DD-r2SCAN run on zinc blende InP (F-43m), Be(In)–P(In), ground-state structure at each charge state q finished: lowest principal elastic dipole moment at charge 0 (positive sign: defect expands the lattice) = -19.1 eV, intermediate eigenvalue of the elastic dipole tensor in charge state 0 (positive for lattice expansion) = -18.5 eV, largest principal value of the elastic dipole tensor in charge state 0 (positive for lattice expansion) = -9.4 eV
r2SCAN on HSE06 geometries run on alpha-quartz SiO2, Hf(Si)–Zr(Si), charge -1, spin 1/2, about C1 symmetry, nucleus: O with 1 Si at 1.59 Å and 1 Zr at 1.97 Å, 1.97 Å from the atom with the most spin (remark: a lower, rearranged state exists) finished: oxygen-17 quadrupole coupling constant (QCC) = -2.46 MHz, N↑ − N↓ in the atom's Voronoi cell = 0.021 electrons
PBEsol run on Co on the Ni site at the coincidence interface between NiAl(110) and O-terminated α-quartz SiO2(0001), area per solute 1.74 nm², supercell with 15:8 surface cells, rotation angle 30°, in-plane strains in SiO2 of 2.9% and 0.8% (remark: the same calculation in r2SCAN missed its lab check; an idealized interface, with no sites tried inside the SiO2; the partner has distorted; the conductor would break within itself first; the fracture surfaces are metastable; the bare oxygen-rich face may have a lower form) finished: Rice-Wang strengthening energy per solute atom (positive = strengthening, negative = embrittling), solute remaining on the NiAl surface = -0.13 eV
r2SCAN+rVV10 run on one Au atom on unsupported 1H-MoS2 monolayer at 6% biaxial tensile strain with a closest pair of S vacancies split between the two faces, at the site where it adsorbs finished: q_Bader(Au) = -0.40 e, Hirshfeld moment on Au = 0.02 μ_B, net magnetic moment (spin) = 1 μ_B, distance of closest approach between Au and Mo atoms = 2.71 Å
optB88-vdW//rev-vdW-DF2 run on conversion of adsorbed Hf(NH)F3 and adsorbed hydrogen into adsorbed Hf(NH)F2 and adsorbed HF on Hf/N-terminated HfN(100) (remark: the same calculation in rev-vdW-DF2 missed its lab check; freeing the products takes more than this barrier; a much lower path may exist; no saddle, and the path may rise further; a reactant or product has no intact minimum) finished: E_max(proposed path) − ΣE(separately adsorbed reactants) = 3.21 eV
r2SCAN+rVV10 + harmonic transition-state theory on rescaled rev-vdW-DF2 geometries and vibrations run on outward diffusion of O at the Ni/Si-terminated NiSi(010) surface, axes b < a < c, the most weakly bound atom of an adsorbed layer of 5.2 O atoms/nm² (3 per cell), with the others left on the surface, from its most stable site up to 2.15 Å deep to that on the surface (remark: not checked against measurements; a whole plane shifted sideways, so it may depend on the slab's size; metastable, as a structure with a displaced host atom lies lower; a lower route may have been missed) finished: base-10 logarithm of the rate constant in s⁻¹ at 200 °C = 9.2, base-10 logarithm of the rate constant in s⁻¹ at 300 °C = 9.9, base-10 logarithm of the rate constant in s⁻¹ at 400 °C = 10.4
DD-PBE0 on HSE06 geometries run on hafnium zirconium oxide HfZrO4 (Pc), Ta(Hf)–V(O), polar orthorhombic phase, Hf and Zr in alternate (001) planes, charge 0, spin 1/2, on the O site with 2 Hf and 2 Zr at a mean 2.19 Å, about C1 symmetry, nucleus: Zr with 6 O at 2.07 to 2.21 Å, 3.32 Å from the atom with the most spin finished: N↑ − N↓ in the atom's Voronoi cell = 0.035 electrons
r2SCAN molecular dynamics run on (100)-oriented molybdenum with 2.5 × 10¹⁴ fluorine atoms/cm² added to its bare surface, recoil ejection of Mo from the surface, 0 K, 0.79 nm² cell, one trajectory: Mo kicked outward along the normal with 7.291 eV, 9 Mo-Mo and 1 Mo-F bonds to the surface, 1.70 Å below the topmost atom finished: restoring force on Mo at 172.43 fs = 0.54 eV/Å, restoring force on Mo at 224.73 fs = 0.31 eV/Å
PBEsol ΔSCF on r2SCAN+rVV10 geometries run on bare C54-TiSi2(001), surface Ti atom (bonded to 8 Si, and to 5 C of the adsorbate; 0.4 Å above the adsorbate-free surface's top heavy atom) beside intact adsorbed HfCp(NMe2)3, coverage 0.64 per nm² (remark: its lab check passed, but had no case like this; the thin slab distorts; the surface is metastable, as it has a lower form; partly dissociated, with a bond stretched by over 18%; its calibration, in a metal, may not carry over; at best metastable, as a reacted form is lower) finished: binding energy of the Ti 2p3/2 photoemission line (zero at the Fermi level, calibrated using one measured line) = 454.23 eV
DLPNO-CCSD(T)/CBS//B3LYP-D4 plus ωB97M-V/SMD solvation run on oxidation by aqueous H2O2 of the Si–Si bond in silicon modeled as a Si(SiH3)(OH)2–SiH3 cluster, 2 additional explicit water molecules, 1 M etchant, stepwise oxidation (remark: this method missed its lab check) finished: Gibbs free energy barrier at 25 °C (largest rise from the reactants or any preceding minimum) = 90.6 kJ/mol, base-10 logarithm of the per-bond Eyring rate in s⁻¹ at 25 °C and an etchant concentration of 1 mol L⁻¹ = -3.1
rev-vdW-DF2 run on surface reaction HCOOH_ads → HCO_ads + OH_ads on Ru(0001) with a F precoverage of 11.8 × 10¹⁴ atoms/cm², slab area 1.02 × 10⁻¹⁴ cm² per cell (remark: not checked against measurements) finished: reaction energy with each species adsorbed separately = 1.58 eV
transition-state theory on r2SCAN+rVV10 run on amorphous-phase Zn2SiO4, reaction Si-O + CH3OH → Si-OCH3 + H-O of one molecule with one Si-O bond, at one 1.66 Å bond picked for a low transition state and for a low product, with the attacked Si bonded to 4 O, and the leaving O to 1 Si and 2 Zn at angles of 125° and 130° to the bond (remark: not checked against measurements; a learned potential made the glass; other bonds change too; the highest of 2 saddles; includes the molecule's move from another atom, where it may react more easily; no tunnelling or back reaction) finished: log₁₀ A (pre-exponential factor A in s⁻¹, with zero-point correction, 25 °C) = 13.2
r²SCAN run on La on Si's site with added H near the interface of nitrided SiO2 on the polar faces of 4H-SiC, 2.9 Å into the 4H-SiC from interface 1, the Si face, (0001), of 4H-SiC against nitrided SiO2 (remark: one site in one model; one charge is only metastable; a broken-symmetry spin state; not checked against measurements) finished: +2/+1 CTL referenced to the 4H-SiC VBM = -0.28 eV
ωB97M-V//ωB97X-D3(BJ) run on gas-phase dissociation VH(OEt)3⁺ (rearranged) → VH(OEt)2 + OEt⁺ (rearranged) (remark: not checked against measurements) finished: energy of dissociation at 0 K = 3.39 eV
r2SCAN+rVV10 run on an SnS-type monolayer of SnGeSSe (Ge and Se above, Sn and S below), uniform polarization reversal at fixed lattice, s is the path length over all atoms (remark: not checked against measurements) finished: polar displacement of the metal atoms along the armchair direction at s = 0.17 Å = 0.42 Å, polar displacement of the metal atoms along the armchair direction at s = 0.41 Å = 0.26 Å, polar displacement of the metal atoms along the armchair direction at s = 0.63 Å = 0.11 Å, polar displacement of the metal atoms along the armchair direction at s = 0.81 Å = 0.05 Å, polar displacement of the metal atoms along the armchair direction at s = 1.01 Å = -0.04 Å, polar displacement of the metal atoms along the armchair direction at s = 1.21 Å = -0.16 Å
r²SCAN run on a-InGaZnO (In:Ga:Zn = 1:2:1), O atom (bonded to 2 Ga and 1 Zn; to 2 Ga and 2 Zn without the defect; 2.07 Å from the defect) at an O vacancy (charge +2; the missing O was bonded to 2 Ga and 1 Zn; nearest metals Zn at 2.1 Å, Ga at 2.3 Å, Ga at 2.9 Å, Ga at 3.0 Å and Zn at 3.7 Å) (remark: not checked against measurements; a learned potential made the glass; without the cell's charged background, about 0.2 eV higher per unit of positive charge; with the core hole its sign may differ) finished: O 1s XPS binding energy shift (initial-state approximation) referenced to the mean of all O sites in the defect-free film = 0.20 eV, initial-state O 1s core-level binding energy shift relative to the same atom in the defect-free structure = 0.20 eV